DFT results

wz-ZnO with a cation-site Mg concentration of 50%, stress-free, one quasi-random Zn24Mg24O48 cell, uniform polarization reversal through the layered hexagonal structure / r²SCAN / spontaneous polarization (half the charge switched along c) 80.6 μC/cm²
wz-GaN with a cation-site Sc concentration of 37.5%, stress-free, one quasi-random Ga30Sc18N48 cell, uniform polarization reversal through the layered hexagonal structure / PBEsol / spontaneous polarization (half the charge switched along c) 114.5 μC/cm²
wz-GaN with a cation-site Sc concentration of 33.3%, (0001) film at -2% biaxial strain, one quasi-random Ga32Sc16N48 cell, uniform polarization reversal through the layered hexagonal structure / r2SCAN+rVV10 / spontaneous polarization (half the charge switched along c) 126.7 μC/cm² / mean travel of the anions relative to the cations 1.297 Å / effective charge of an anion over its travel -2.92 e
wurtzite AlN with Sc on 8.33% of the cation sites, (0001) film at -1% biaxial strain, one quasi-random Al44Sc4N48 cell, uniform polarization reversal through the layered hexagonal structure / r²SCAN / spontaneous polarization (half the charge switched along c) 134.3 μC/cm²
wurtzite Al0.67Sc0.33N with compensating vacancies on 2.08% of the cation sites and compensating vacancies on 2.08% of the N sites, stress-free, one quasi-random Al31Sc16N47 cell, uniform polarization reversal through the layered hexagonal structure / PBEsol / spontaneous polarization (half the charge switched along c) 94.5 μC/cm²
polar orthorhombic (Pca21) Hf0.5Zr0.5O2, (001) film at +2% biaxial strain, one quasi-random Hf16Zr16O64 cell, uniform polarization reversal through the tetragonal structure / LDA (remark: not checked against measurements; the tetragonal structure is no minimum here, so the path may pass by others) / spontaneous polarization (half the charge switched along c) 50.5 μC/cm²
wurtzite AlN with Sc on 25% of the cation sites, with the dopants confined to every second basal plane, stress-free, Al36Sc12N48 cell, uniform polarization reversal through the layered hexagonal structure / PBEsol / spontaneous polarization (half the charge switched along c) 118.3 μC/cm²
wz-GaN with a cation-site Y concentration of 16.7%, stress-free, one quasi-random Ga40Y8N48 cell, uniform polarization reversal through the layered hexagonal structure / PBEsol / spontaneous polarization (half the charge switched along c) 120.4 μC/cm²
wurtzite GaN with Sc on 16.7% of the cation sites, (0001) film at +1% biaxial strain, one quasi-random Ga40Sc8N48 cell, uniform polarization reversal through the layered hexagonal structure / LDA / spontaneous polarization (half the charge switched along c) 124.0 μC/cm²
wz-Al0.75Sc0.25N with a cation-site Ga concentration of 16.7%, (0001) film at -1% biaxial strain, one quasi-random Al28Sc12Ga8N48 cell, uniform polarization reversal through the layered hexagonal structure / PBEsol / spontaneous polarization (half the charge switched along c) 124.2 μC/cm²
wz-GaN with a cation-site Gd concentration of 16.7%, (0001) film at +3% biaxial strain, one quasi-random Ga40Gd8N48 cell, uniform polarization reversal through the layered hexagonal structure / PBEsol / spontaneous polarization (half the charge switched along c) 107.7 μC/cm²
wurtzite ZnO alloyed with Mg at 50% of cation sites, with Mg filling contiguous (0001) planes in turn, stress-free, Zn24Mg24O48 cell, uniform polarization reversal through the layered hexagonal structure / r²SCAN / spontaneous polarization (half the charge switched along c) 79.8 μC/cm²
wz-GaN with a cation-site Y concentration of 16.7%, (0001) film at 0% biaxial strain, one quasi-random Ga40Y8N48 cell, uniform polarization reversal through the layered hexagonal structure / PBEsol / spontaneous polarization (half the charge switched along c) 120.5 μC/cm²
Hf0.25Zr0.75O2, polar orthorhombic phase (Pca21), stress-free, one quasi-random Zr24Hf8O64 cell, uniform polarization reversal with the polar and spacer layers swapping roles / r²SCAN (remark: not checked against measurements) / spontaneous polarization (half the charge switched along c) 51.8 μC/cm²
wz-GaN with a cation-site Y concentration of 8.33%, (0001) film at +2% biaxial strain, one quasi-random Ga44Y4N48 cell, uniform polarization reversal through the layered hexagonal structure / LDA / spontaneous polarization (half the charge switched along c) 121.0 μC/cm²
wurtzite GaN with Sc on 45.8% of the cation sites, stress-free, one quasi-random Ga26Sc22N48 cell, uniform polarization reversal through the layered hexagonal structure / PBEsol / spontaneous polarization (half the charge switched along c) 107.8 μC/cm²